Simulation summary

Formula	Case	Method	Remark	log10 of the [001]-direction defect diffusion coefficient in cm²/s at 300 °C	log10 of the mass-transfer surface diffusivity δs·Ds in cm^3/s along [001] at 100 °C, stoichiometric composition	log10 of the mass-transfer surface diffusivity δs·Ds in cm^3/s along [001] at 300 °C, stoichiometric composition	log10 of the mass-transfer surface diffusivity δs·Ds in cm^3/s along [001] at 400 °C, stoichiometric composition
silicon monovacancy on the mixed osmium–silicon termination of CsCl-type OsSi(110)	non-reconstructed surface	r2SCAN + transition-state theory with r2SCAN vibrations	this method missed its lab check on pure metals' adatoms; this ideal face wouldn't be stable in equilibrium; uses lower magnetic states in which it wasn't relaxed	-6.7	-52.6	-37.5	-33.3